r²SCAN run on YLuAl2O6 in I-42m, at 10 GPa (remark: without LO-TO splitting) finished: top optical phonon = 855 cm-1
MACE-MPA-0 (machine-learned potential) run on SnSe2 in I-42d, on the lattice of GeSe2 (remark: without LO-TO splitting) finished: top optical phonon = 232 cm-1